First-principles data

ZnCu$_3$Mg$_2$S$_6$ (space group No. 10) was studied in r2SCAN meta-GGA, where its formation energy per atom equals -0.73 eV atom⁻¹.